Relaxed structures from a DFT study of these cases:
- an O vacancy with added S near the interface of amorphous HfO2 on amorphous SiO2
- an O vacancy near the interface of amorphous HfO2 on amorphous SiO2

They can include metastable forms and reference structures, such as a clean host or a free molecule. Learned potentials proposed many of the starting structures, and made any amorphous part.

A periodic cell (Hf40O149SSi35, charge +5, net moment 1 μB), relaxed in HSE06:
225
Lattice="11 0 0 0 11 0 0 0 24.3671" pbc="T T T"
Si 7.839 2.343 0.043
O 6.885 3.667 0.022
Hf 3.266 10.796 0.063
O 1.191 3.17 0.533
O 0.826 8.607 0.711
O 6.883 1.242 0.843
Hf 4.289 7.5 0.848
O 9.184 2.776 0.908
Hf 10.503 4.528 0.865
O 1.611 0.202 1.141
O 8.698 5.717 1.208
O 6.188 7.992 1.203
O 8.947 8.645 1.343
Hf 10.72 10.465 1.289
Hf 7.148 10.002 1.391
O 3.837 0.851 1.828
O 8.873 0.12 1.885
O 3.236 9.107 1.946
Hf 2.043 1.979 2.092
O 0.599 5.818 2.08
Hf 5.574 1.886 2.485
O 3.362 6.58 2.468
O 0.055 1.324 2.553
O 4.111 3.32 2.564
Hf 7.846 4.896 2.848
Hf 1.596 7.871 2.81
O 5.696 10.687 2.812
Hf 9.182 1.853 2.945
O 7.298 2.95 2.856
O 9.748 4.057 3.048
O 0.108 9.294 2.977
Hf 9.301 8.323 3.316
O 7.517 9.188 3.316
O 5.964 5.48 3.466
Hf 3.643 10.365 3.464
O 1.435 3.295 3.654
Hf 3.983 5.031 3.667
O 2.422 0.886 3.917
Hf 0.371 5.042 3.948
O 8.318 6.604 4.004
O 0.002 7.146 4.2
O 8.198 0.596 4.319
O 2.74 8.604 4.435
O 5.475 1.461 4.489
Hf 6.587 10.221 4.729
O 2.172 5.595 4.774
O 10.124 2.232 5.019
Hf 1.233 1.908 5.205
O 4.567 10.13 5.248
O 7.588 4.388 5.294
Hf 6.682 6.272 5.334
O 9.377 9.014 5.303
O 3.878 3.719 5.396
O 6.116 8.224 5.407
O 4.56 6.219 5.504
O 10.316 5.196 5.671
O 0.389 0.114 5.827
Hf 9.317 0.234 5.94
Hf 4.176 8.228 6.032
Hf 4.593 2.002 6.129
Hf 10.051 7.26 6.062
Hf 9.104 3.613 6.222
O 2.712 1.307 6.616
Hf 2.79 5.054 6.638
O 7.405 10.579 6.579
O 1.295 3.367 6.715
O 8.182 6.69 6.798
O 8.633 1.794 7.051
O 0.508 8.15 7.092
O 6.176 2.688 7.345
O 5.063 0.507 7.52
Hf 0.804 10.151 7.51
O 3.365 6.869 7.61
O 1.214 5.698 7.898
O 9.8 10.427 7.893
Hf 7.034 0.844 8.047
O 5.01 8.691 8.001
O 3.656 3.748 8.098
O 9.371 4.376 8.069
O 5.904 5.75 8.091
O 2.638 9.461 8.063
Hf 2.084 2.298 8.396
Hf 7.913 6.054 8.71
Hf 1.731 7.513 8.735
O 0.772 0.775 8.785
Hf 5.585 3.81 8.866
Hf 4.28 10.43 8.927
O 9.76 6.753 9.12
Hf 10.911 4.893 9.222
Hf 4.99 7.208 9.295
O 3.41 1.263 9.459
O 6.283 10.473 9.535
O 8.371 1.186 9.577
O 0.489 9.08 9.638
O 7.437 4.297 9.68
O 6.991 7.55 9.7
Hf 10.089 0.107 9.821
O 1.173 3.409 9.82
O 5.707 2.368 10.213
O 3.113 7.345 10.286
O 0.826 6.404 10.387
O 5.018 5.224 10.563
O 9.127 9.507 10.715
Hf 8.459 2.844 10.762
Hf 10.266 7.801 10.775
O 9.972 4.201 10.958
Hf 7.119 9.356 10.995
O 10.269 1.657 11.103
O 5.13 8.457 11.126
O 3.925 10.6 11.185
Hf 4.246 1.607 11.394
O 2.833 4.758 11.45
S 4.291 4.506 11.698
O 8.793 6.839 11.724
Hf 0.523 3.114 11.881
Hf 2.148 6.68 12.043
Si 4.207 9.329 12.145
O 2.479 2.172 12.238
O 7.209 10.91 12.17
O 7.711 2.512 12.478
O 0.373 7.557 12.574
O 2.773 8.737 12.752
O 7.07 8.205 12.937
O 5.345 1.521 12.97
Si 6.938 1.222 13.098
O 0.801 4.702 13.181
Si 8.234 7.064 13.201
O 3.427 6.347 13.476
O 5.068 9.67 13.457
O 0.412 2.056 13.57
O 2.108 10.986 13.602
Si 1.918 1.573 13.726
O 7.631 5.803 13.965
O 9.32 7.866 14.103
Si 10.901 7.685 14.181
Si 6.153 8.736 14.237
Si 2.174 9.514 14.185
O 7.433 1.006 14.599
O 9.592 4.33 14.641
O 0.722 8.989 14.606
Si 0.155 4.778 14.71
O 4.965 4.739 14.818
Si 4.342 6.232 14.799
O 5.468 7.409 14.778
O 2.817 2.151 14.884
O 0.332 6.387 14.993
Si 8.23 4.966 15.249
O 7.166 9.497 15.193
O 3.168 9.286 15.39
Si 7.78 10.927 15.734
O 7.147 3.925 15.837
O 0.778 3.993 15.955
Si 5.546 3.914 16.119
O 9.354 10.971 16.096
O 4.981 2.404 16.23
O 3.514 6.421 16.159
Si 3.441 1.944 16.377
O 8.628 6.026 16.4
O 3.184 0.437 16.846
O 0.401 1.458 16.799
Si 3.456 9.863 16.893
O 7.051 0.228 17.123
Si 0.981 2.943 17.19
O 5.005 9.69 17.189
Si 10.085 0.682 17.375
O 2.584 2.869 17.377
O 4.976 4.662 17.446
Si 4.255 6.113 17.579
O 5.494 7.117 17.764
O 2.602 9.025 17.948
Si 8.943 5.886 17.983
O 9.204 1.821 18.124
Si 6.205 10.261 18.08
O 10.323 6.64 18.341
O 8.897 4.34 18.37
O 10.36 10.576 18.525
O 0.28 3.367 18.583
O 7.023 8.983 18.627
O 3.162 6.466 18.706
O 7.824 6.543 18.894
Si 6.55 7.471 18.921
Si 9.717 3.109 18.962
Si 2.643 7.951 19.162
O 5.796 0.132 19.367
O 1.177 7.855 19.742
Si 10.672 7.332 19.76
Si 9.788 10.217 20.005
O 9.75 8.61 20.13
O 3.63 8.497 20.337
O 8.316 10.816 20.299
O 5.897 7.189 20.364
Si 6.852 0.454 20.543
O 9.463 2.927 20.559
O 6.986 2.048 20.686
O 10.515 6.209 20.931
O 10.798 10.861 21.109
Si 4.613 7.578 21.235
Si 8.143 2.83 21.487
O 3.76 6.302 21.737
O 7.622 4.294 21.926
O 6.201 10.857 21.902
Si 10.627 6.525 22.5
O 5.249 8.426 22.482
Si 0.315 0.26 22.56
O 0.872 1.796 22.582
O 5.047 4.204 22.616
O 2.454 4.083 22.734
O 0.964 7.463 22.683
Si 3.727 5.11 22.835
O 8.344 2.011 22.908
O 9.363 7.343 23.029
Si 6.052 9.723 22.992
O 1.599 10.195 22.967
Si 6.531 4.606 23.079
Si 1.913 2.725 23.418
O 10.727 5.208 23.461
O 6.631 6.126 23.552
Si 1.523 8.618 23.607
O 7.448 9.333 23.729
O 10.322 10.94 23.771
O 3.102 1.709 23.856
O 3.121 8.607 23.895
O 3.807 5.85 24.276
Hf 7.967 7.34 24.344
O 5.244 10.286 24.317

A periodic cell (Hf40O149SSi35, charge +4), relaxed in HSE06:
225
Lattice="11 0 0 0 11 0 0 0 24.3671" pbc="T T T"
Si 7.82 2.349 0.05
O 6.858 3.662 0.006
Hf 7.943 7.34 0.019
Hf 3.247 10.81 0.082
O 1.155 3.195 0.535
O 0.798 8.64 0.72
O 6.868 1.25 0.855
O 9.162 2.782 0.912
Hf 10.459 4.542 0.896
Hf 4.265 7.533 0.852
O 1.591 0.223 1.143
O 6.167 8 1.214
O 8.658 5.738 1.272
Hf 10.702 10.488 1.309
O 8.924 8.661 1.366
Hf 7.136 10.02 1.419
O 3.834 0.87 1.827
O 8.854 0.136 1.904
O 3.229 9.151 1.946
Hf 2.039 2.002 2.078
O 0.577 5.822 2.083
Hf 5.562 1.913 2.501
O 4.107 3.354 2.533
O 3.345 6.622 2.464
O 0.036 1.346 2.552
Hf 1.584 7.904 2.848
O 5.693 10.71 2.833
O 7.283 2.978 2.867
Hf 9.165 1.873 2.961
Hf 7.834 4.931 2.957
O 0.089 9.318 2.99
O 9.743 4.064 3.058
Hf 9.279 8.338 3.342
O 7.494 9.201 3.34
O 5.952 5.516 3.534
Hf 3.646 10.393 3.475
O 1.431 3.314 3.631
Hf 3.979 5.059 3.653
O 2.403 0.899 3.885
Hf 0.37 5.054 3.951
O 8.32 6.64 4.088
O -0.001 7.162 4.197
O 8.181 0.619 4.337
O 2.712 8.645 4.442
O 5.431 1.487 4.495
O 2.167 5.623 4.756
Hf 6.582 10.234 4.769
O 10.113 2.255 5.018
Hf 1.226 1.923 5.179
O 3.864 3.74 5.322
O 7.622 4.409 5.264
O 9.372 9.037 5.315
O 4.568 10.13 5.255
O 4.515 6.245 5.526
Hf 6.648 6.268 5.469
O 6.115 8.223 5.451
O 10.323 5.207 5.678
O 0.378 0.127 5.77
Hf 9.305 0.25 5.963
Hf 10.05 7.271 6.065
Hf 4.168 8.259 6.079
Hf 4.59 2.062 6.156
Hf 9.113 3.622 6.234
O 2.704 1.292 6.568
Hf 2.81 5.064 6.612
O 7.396 10.627 6.609
O 1.299 3.374 6.681
O 8.221 6.71 6.825
O 8.668 1.812 7.086
O 0.535 8.16 7.067
O 6.226 2.732 7.271
Hf 0.85 10.164 7.429
O 5.059 0.54 7.526
O 3.408 6.84 7.652
O 3.72 3.662 7.947
O 1.233 5.714 7.853
O 6.005 5.743 7.939
O 9.86 10.407 7.864
O 5.035 8.691 7.994
O 2.686 9.451 7.974
Hf 7.023 0.917 8.097
O 9.379 4.37 8.085
Hf 2.106 2.282 8.355
O 0.83 0.743 8.738
Hf 7.948 6.047 8.735
Hf 1.744 7.526 8.715
Hf 5.615 3.82 8.846
Hf 4.314 10.426 8.928
O 9.796 6.765 9.103
Hf 10.956 4.892 9.198
Hf 4.995 7.173 9.282
O 3.439 1.289 9.435
O 6.319 10.444 9.503
O 8.441 1.136 9.572
O 0.53 9.084 9.643
O 1.208 3.403 9.745
O 7.438 4.316 9.72
O 6.992 7.513 9.708
Hf 10.164 0.068 9.801
O 5.886 2.215 10.004
O 4.812 5.208 10.245
O 0.865 6.41 10.345
O 3.133 7.418 10.256
Hf 8.539 2.821 10.719
O 9.163 9.48 10.697
Hf 10.304 7.781 10.776
O 10.034 4.194 10.925
O 10.362 1.656 11.035
Hf 7.151 9.341 10.963
O 5.151 8.482 11.097
O 3.976 10.659 11.157
Hf 4.336 1.719 11.304
O 2.717 4.741 11.489
S 4.257 4.465 11.58
O 8.817 6.816 11.713
Hf 0.619 3.117 11.864
Hf 2.226 6.682 11.994
Si 4.24 9.383 12.107
O 2.542 2.129 12.222
O 7.254 10.879 12.155
O 7.823 2.466 12.443
O 0.418 7.482 12.563
O 2.827 8.75 12.711
O 5.425 1.573 12.883
O 7.084 8.184 12.921
Si 6.996 1.208 13.058
O 0.703 4.602 13.241
Si 8.26 7.058 13.191
O 5.099 9.692 13.433
O 0.448 1.974 13.499
O 3.261 6.378 13.6
O 2.169 10.946 13.629
Si 1.961 1.53 13.688
O 7.664 5.815 13.99
O 9.362 7.876 14.062
Si 10.938 7.628 14.163
Si 6.147 8.713 14.205
Si 2.228 9.461 14.166
O 7.431 0.98 14.579
O 0.781 8.921 14.584
O 5.431 7.396 14.73
O 9.543 4.274 14.775
Si 0.105 4.721 14.76
Si 4.276 6.244 14.83
O 2.803 2.138 14.881
O 4.898 4.75 14.858
O 0.276 6.335 15.023
O 7.152 9.462 15.186
Si 8.196 4.985 15.305
O 3.207 9.224 15.387
Si 7.756 10.897 15.718
O 7.092 3.959 15.877
O 0.77 3.955 15.999
Si 5.493 3.918 16.139
O 9.323 10.939 16.109
O 4.965 2.394 16.23
O 3.525 6.463 16.232
Si 3.432 1.91 16.362
O 8.569 6.063 16.453
O 3.21 0.39 16.809
O 0.38 1.413 16.813
Si 3.459 9.815 16.887
O 7.006 0.203 17.099
Si 0.974 2.89 17.211
O 4.993 9.613 17.239
Si 10.055 0.655 17.381
O 2.574 2.796 17.397
O 4.92 4.625 17.489
Si 4.272 6.107 17.627
O 5.559 7.052 17.794
Si 8.942 5.889 18.02
O 2.576 9.017 17.955
O 9.176 1.802 18.125
Si 6.205 10.224 18.082
O 8.92 4.331 18.361
O 10.327 6.642 18.366
O 10.329 10.559 18.541
O 0.278 3.304 18.613
O 7.056 8.963 18.624
O 3.201 6.485 18.768
Si 9.705 3.084 18.965
O 7.856 6.523 18.994
Si 6.582 7.457 18.959
Si 2.642 7.965 19.186
O 5.797 0.097 19.37
Si 10.671 7.329 19.788
O 1.179 7.845 19.771
Si 9.775 10.214 20.027
O 9.754 8.609 20.165
O 8.3 10.802 20.329
O 5.892 7.228 20.393
O 3.62 8.534 20.361
Si 6.834 0.436 20.556
O 9.432 2.911 20.559
O 6.959 2.031 20.691
O 10.499 6.212 20.96
O 10.782 10.882 21.119
Si 4.597 7.602 21.256
Si 8.115 2.82 21.49
O 3.737 6.324 21.741
O 7.591 4.287 21.912
O 6.173 10.847 21.912
Si 10.593 6.542 22.529
O 5.228 8.426 22.521
Si 0.295 0.282 22.573
O 0.854 1.819 22.585
O 5.023 4.226 22.61
O 2.432 4.107 22.743
O 0.932 7.481 22.703
Si 3.706 5.133 22.843
O 8.322 2.009 22.912
Si 6.037 9.726 23.02
O 1.576 10.217 22.971
Si 6.513 4.611 23.074
O 9.33 7.364 23.053
Si 1.883 2.751 23.431
O 10.682 5.226 23.488
O 6.632 6.128 23.549
Si 1.492 8.644 23.619
O 7.432 9.343 23.753
O 10.302 10.963 23.784
O 3.069 1.739 23.888
O 3.09 8.631 23.899
O 3.796 5.876 24.279
O 5.223 10.295 24.334

A periodic cell (Hf40O149SSi35, charge +3, net moment 1 μB), relaxed in HSE06:
225
Lattice="11 0 0 0 11 0 0 0 24.3671" pbc="T T T"
Hf 8.028 7.321 0.048
Si 8.055 2.309 0.126
O 7.045 3.589 0.084
Hf 3.232 10.721 0.251
O 0.738 8.592 0.395
O 1.149 3.244 0.523
O 7.125 1.161 0.907
Hf 4.337 7.572 0.864
O 9.36 2.759 1.018
Hf 10.624 4.67 1.039
Hf 10.803 10.202 1.14
O 6.252 8.03 1.199
O 1.525 0.241 1.312
O 8.738 5.761 1.341
O 9.047 8.66 1.36
Hf 7.319 10.013 1.461
O 3.952 0.816 1.878
O 3.327 9.205 1.948
O 9.193 0.113 2.002
Hf 2.275 2.157 2.028
O 0.619 5.962 2.231
O 4.371 3.278 2.338
Hf 5.756 1.853 2.536
O 3.479 6.676 2.471
O 7.471 2.911 2.933
O 0.271 9.093 2.908
O 5.821 10.675 2.854
Hf 9.341 1.877 3.042
Hf 7.911 4.902 3.032
O 0.396 1.825 3.067
O 2.04 3.895 3.11
O 9.872 4.124 3.158
Hf 1.739 7.67 3.221
O 7.624 9.14 3.306
Hf 9.422 8.271 3.385
Hf 3.884 4.898 3.468
O 5.981 5.422 3.504
Hf 3.728 10.453 3.514
O 2.656 1.096 3.987
O 8.34 6.629 4.13
Hf 0.472 5.009 4.18
O 8.224 0.554 4.335
O 10.968 7.102 4.402
O 5.457 1.541 4.503
O 2.238 6.024 4.632
O 2.8 8.748 4.59
Hf 6.684 10.141 4.758
Hf 1.115 1.854 5.059
O 10.015 2.191 5.133
O 4.018 3.87 5.285
O 7.663 4.402 5.324
O 9.355 9.039 5.321
O 4.677 10.185 5.277
Hf 6.588 6.215 5.391
O 6.143 8.212 5.414
O 1.384 3.79 5.611
O 4.526 6.323 5.621
O 0.369 0.086 5.839
O 10.245 5.238 5.891
Hf 9.276 0.256 6.023
Hf 4.462 2.069 6.106
Hf 4.23 8.313 6.144
Hf 9.896 7.235 6.199
Hf 9.117 3.591 6.413
Hf 2.838 5.151 6.484
O 2.513 1.551 6.643
O 7.346 10.582 6.648
O 8.013 6.746 6.873
O 8.492 1.775 7.11
O 0.485 8.07 7.12
O 6.057 2.725 7.328
O 4.921 0.554 7.532
Hf 0.773 10.062 7.501
O 3.327 6.901 7.691
O 0.077 3.056 7.818
O 3.507 3.727 7.914
O 1.25 5.549 7.89
O 9.791 10.377 7.888
Hf 6.915 0.886 8.079
O 5.801 5.753 8.079
O 4.988 8.735 8.075
O 2.628 9.473 8.062
O 8.906 4.364 8.255
Hf 1.847 2.278 8.476
Hf 5.383 3.847 8.82
Hf 7.785 6.08 8.78
Hf 1.624 7.351 8.761
O 0.847 0.562 8.889
O 9.738 6.686 8.98
Hf 4.172 10.494 8.981
Hf 10.814 4.622 9.066
Hf 4.834 7.211 9.336
O 3.393 1.382 9.508
O 8.381 1.192 9.621
O 0.426 8.944 9.648
O 6.19 10.533 9.56
O 6.844 7.555 9.791
O 7.064 4.528 9.928
Hf 10.066 10.989 9.864
O 5.826 2.355 10.15
O 1.314 3.464 10.098
O 4.514 5.172 10.309
O 0.713 6.205 10.382
O 2.966 7.258 10.365
Hf 8.043 2.922 10.633
Hf 10.204 7.666 10.7
O 9.021 9.371 10.66
O 9.821 3.878 10.816
Hf 7.016 9.36 10.962
O 4.968 8.54 11.1
O 10.574 1.218 11.277
S 3.564 4.407 11.284
O 3.824 10.707 11.266
Hf 4.178 1.739 11.395
O 8.756 6.673 11.694
Hf 0.336 2.923 11.859
Hf 2.012 6.472 12.075
Si 4.095 9.396 12.179
O 7.199 10.872 12.192
O 2.405 2.165 12.329
O 7.764 2.468 12.463
O 0.33 7.557 12.519
O 2.71 8.784 12.839
O 5.362 1.578 12.915
O 7.022 8.149 12.882
O 0.882 4.743 13.039
Si 6.937 1.21 13.069
Si 8.185 7.002 13.143
O 3.376 6.297 13.46
O 5.047 9.681 13.455
O 1.904 0.026 13.725
Si 1.862 1.624 13.819
O 0.398 2.247 13.77
O 7.591 5.778 13.976
O 9.272 7.814 14.041
Si 10.856 7.658 14.116
Si 6.133 8.721 14.189
Si 2.083 9.536 14.23
O 9.616 4.312 14.486
O 7.412 1.005 14.583
Si 0.193 4.733 14.582
O 0.653 8.936 14.64
O 5.428 7.405 14.742
O 4.98 4.72 14.809
Si 4.325 6.201 14.755
O 2.866 2.117 14.937
O 0.325 6.344 14.884
O 7.164 9.479 15.146
Si 8.272 4.91 15.186
O 3.081 9.371 15.456
Si 7.784 10.91 15.687
O 7.184 3.88 15.798
O 0.781 4.025 15.898
Si 5.585 3.914 16.103
O 3.521 6.394 16.139
O 9.361 10.971 16.061
O 4.997 2.419 16.299
Si 3.453 1.965 16.441
O 8.739 5.905 16.368
O 0.4 1.49 16.77
Si 3.446 9.905 16.949
O 3.182 0.485 16.995
O 7.076 0.24 17.081
Si 0.97 2.987 17.143
O 5.012 9.75 17.178
Si 10.095 0.686 17.337
O 2.569 2.933 17.381
O 5.071 4.707 17.431
Si 4.291 6.129 17.547
O 5.481 7.191 17.734
Si 8.955 5.832 17.97
O 2.665 9.031 18.034
O 9.213 1.81 18.11
Si 6.226 10.305 18.058
O 10.335 6.559 18.369
O 0.245 3.417 18.522
O 8.822 4.315 18.454
O 10.403 10.577 18.478
O 7.046 9.025 18.595
O 3.219 6.442 18.706
O 7.819 6.577 18.779
Si 6.563 7.516 18.874
Si 9.711 3.095 18.963
Si 2.688 7.908 19.203
O 5.869 0.183 19.356
O 1.205 7.758 19.717
Si 10.689 7.275 19.776
Si 9.864 10.213 19.972
O 9.817 8.606 20.093
O 5.957 7.237 20.336
O 8.391 10.803 20.276
O 3.638 8.426 20.423
Si 6.926 0.418 20.558
O 9.53 2.876 20.565
O 7.067 2 20.789
O 10.467 6.191 20.972
O 10.889 10.877 21.052
Si 4.696 7.539 21.277
Si 8.248 2.787 21.552
O 3.915 6.212 21.753
O 6.267 10.753 21.867
O 7.705 4.244 21.975
Si 0.409 0.292 22.508
O 0.988 1.821 22.534
Si 10.664 6.571 22.533
O 1.047 7.481 22.474
O 5.335 8.357 22.541
O 2.56 4.063 22.781
O 5.147 4.135 22.752
Si 3.841 5.076 22.911
O 1.71 10.249 22.888
O 8.527 1.999 22.969
Si 6.085 9.706 23.042
O 9.411 7.415 23.061
Si 6.647 4.536 23.168
Si 1.589 8.633 23.42
Si 1.916 2.758 23.484
O 10.808 5.339 23.586
O 6.752 6.062 23.606
O 10.405 10.971 23.704
O 7.489 9.357 23.791
O 3.144 8.611 23.88
O 3.018 1.766 24.168
O 3.893 5.877 24.314
O 5.207 10.327 24.27

A periodic cell (Hf40O149SSi35, charge +3, net moment 1 μB), relaxed in HSE06:
225
Lattice="11 0 0 0 11 0 0 0 24.3671" pbc="T T T"
Si 7.803 2.361 0.044
Hf 7.945 7.349 0.028
Hf 3.249 10.831 0.086
O 1.167 3.195 0.519
O 0.801 8.673 0.715
O 6.854 1.27 0.851
O 9.15 2.786 0.896
Hf 10.442 4.539 0.893
Hf 4.262 7.562 0.852
O 1.584 0.263 1.111
O 6.169 8.005 1.199
O 8.65 5.758 1.284
O 8.931 8.689 1.346
Hf 10.695 10.524 1.298
Hf 7.132 10.047 1.415
O 3.831 0.911 1.819
O 8.844 0.156 1.893
O 3.247 9.208 1.927
O 0.579 5.796 2.039
Hf 2.026 2.025 2.087
O 0.02 1.37 2.522
Hf 5.553 1.956 2.519
O 4.107 3.401 2.52
O 3.345 6.669 2.463
O 5.704 10.742 2.837
O 7.283 3.01 2.865
Hf 1.595 7.967 2.853
Hf 9.148 1.896 2.96
O 9.75 4.066 3.044
Hf 7.846 4.973 3.012
O 0.089 9.369 2.976
Hf 9.284 8.363 3.322
O 7.483 9.194 3.313
Hf 3.66 10.435 3.478
O 1.419 3.321 3.633
O 5.966 5.533 3.583
Hf 3.99 5.098 3.66
O 2.379 0.907 3.872
Hf 0.385 5.075 3.917
O 8.392 6.664 4.109
O 0.031 7.194 4.137
O 8.164 0.63 4.323
O 2.697 8.704 4.42
O 5.367 1.535 4.489
O 2.161 5.645 4.747
Hf 6.594 10.211 4.769
O 10.106 2.251 4.997
Hf 1.22 1.935 5.187
O 7.685 4.432 5.248
O 4.592 10.127 5.239
O 3.828 3.764 5.285
O 9.379 9.081 5.276
O 4.49 6.26 5.529
O 6.137 8.206 5.453
Hf 6.648 6.246 5.587
O 10.355 5.233 5.653
O 0.367 0.142 5.763
Hf 9.294 0.27 5.953
Hf 10.07 7.294 6.009
Hf 4.187 8.274 6.089
Hf 4.575 2.121 6.189
Hf 9.161 3.637 6.233
O 2.688 1.295 6.565
Hf 2.817 5.09 6.608
O 7.386 10.656 6.603
O 1.238 3.362 6.698
O 8.302 6.789 6.823
O 0.53 8.178 7.049
O 8.669 1.837 7.077
O 6.215 2.752 7.268
Hf 0.838 10.184 7.421
O 5.042 0.556 7.51
O 3.401 6.867 7.638
O 6.168 5.707 7.683
O 1.236 5.717 7.842
O 9.842 10.413 7.849
O 3.714 3.617 7.861
O 5.029 8.725 7.937
O 2.669 9.472 7.947
Hf 6.996 0.967 8.078
O 9.399 4.389 8.08
Hf 2.095 2.285 8.355
O 0.803 0.752 8.738
Hf 7.975 6.068 8.708
Hf 1.739 7.545 8.687
Hf 5.59 3.929 8.877
Hf 4.303 10.431 8.901
O 9.832 6.748 9.142
Hf 10.979 4.885 9.207
Hf 4.981 7.198 9.321
O 3.415 1.277 9.438
O 6.307 10.457 9.5
O 8.412 1.151 9.56
O 0.519 9.084 9.635
O 7.439 4.361 9.726
O 7.009 7.526 9.669
Hf 10.133 0.062 9.786
O 1.232 3.404 9.77
O 4.706 5.364 9.888
O 5.831 2.281 10.008
O 3.115 7.587 10.24
O 0.927 6.395 10.337
Hf 8.506 2.837 10.708
O 9.175 9.453 10.695
Hf 10.341 7.766 10.795
O 10.03 4.171 10.912
Hf 7.158 9.338 10.931
O 10.32 1.635 11.033
O 5.2 8.44 11.141
O 3.99 10.624 11.139
Hf 4.312 1.716 11.304
O 2.718 4.667 11.645
O 8.849 6.789 11.719
Hf 0.587 3.054 11.879
Hf 2.318 6.675 11.929
S 4.198 4.24 12.033
Si 4.267 9.372 12.102
O 7.295 10.858 12.147
O 2.454 1.993 12.194
O 7.8 2.459 12.438
O 0.491 7.399 12.566
O 2.869 8.726 12.718
O 5.42 1.499 12.868
O 7.125 8.172 12.928
Si 6.998 1.18 13.042
Si 8.295 7.043 13.194
O 0.604 4.478 13.289
O 5.127 9.687 13.431
O 0.393 1.879 13.513
O 3.209 6.396 13.648
Si 1.908 1.45 13.686
O 2.147 10.875 13.689
O 7.697 5.811 14.014
O 9.422 7.849 14.043
Si 10.988 7.538 14.159
Si 6.167 8.694 14.192
Si 2.266 9.384 14.181
O 7.423 0.959 14.573
O 0.841 8.809 14.62
O 5.435 7.383 14.716
Si 0.059 4.636 14.804
Si 4.252 6.265 14.85
O 2.771 2.101 14.854
O 9.496 4.206 14.888
O 4.866 4.768 14.897
O 0.251 6.249 15.047
O 7.157 9.436 15.197
Si 8.173 4.989 15.354
O 3.262 9.167 15.394
Si 7.746 10.88 15.712
O 7.053 3.987 15.931
O 0.758 3.896 16.04
O 9.311 10.924 16.112
O 4.95 2.389 16.2
Si 5.455 3.921 16.164
Si 3.426 1.877 16.323
O 3.534 6.494 16.269
O 8.546 6.083 16.49
O 3.249 0.352 16.77
O 0.388 1.354 16.839
Si 3.478 9.78 16.885
O 6.99 0.18 17.095
Si 0.982 2.829 17.237
O 4.996 9.554 17.286
Si 10.041 0.628 17.387
O 2.582 2.734 17.396
O 4.861 4.595 17.523
Si 4.275 6.101 17.654
O 5.602 6.993 17.811
Si 8.957 5.891 18.043
O 2.562 9.02 17.956
O 9.175 1.79 18.125
Si 6.217 10.192 18.092
O 8.972 4.328 18.357
O 10.337 6.66 18.377
O 10.296 10.528 18.545
O 0.302 3.24 18.648
O 7.083 8.936 18.627
O 3.215 6.504 18.797
Si 9.719 3.062 18.972
O 7.88 6.497 19.049
Si 6.605 7.433 18.98
Si 2.643 7.983 19.198
O 5.804 0.067 19.375
Si 10.678 7.335 19.806
O 1.183 7.859 19.79
Si 9.766 10.208 20.045
O 9.755 8.606 20.199
O 5.889 7.235 20.404
O 3.626 8.562 20.363
O 8.292 10.79 20.354
Si 6.827 0.433 20.564
O 9.427 2.898 20.561
O 6.953 2.03 20.67
O 10.509 6.211 20.968
O 10.784 10.899 21.106
Si 4.594 7.621 21.262
Si 8.102 2.818 21.483
O 3.723 6.35 21.742
O 7.583 4.29 21.884
O 6.155 10.868 21.923
Si 10.591 6.547 22.539
O 5.228 8.443 22.521
Si 0.297 0.298 22.564
O 0.856 1.835 22.567
O 5.022 4.256 22.587
O 2.435 4.124 22.74
O 0.93 7.487 22.712
Si 3.704 5.155 22.843
O 8.299 2.01 22.904
Si 6.036 9.739 23.027
O 1.572 10.228 22.954
Si 6.514 4.63 23.053
O 9.33 7.376 23.053
Si 1.895 2.756 23.418
O 10.667 5.223 23.479
O 6.649 6.146 23.517
Si 1.489 8.663 23.615
O 7.434 9.359 23.746
O 3.09 1.737 23.827
O 10.294 10.984 23.764
O 3.089 8.648 23.889
O 6.851 3.678 24.347
O 3.808 5.897 24.277
O 5.226 10.302 24.343
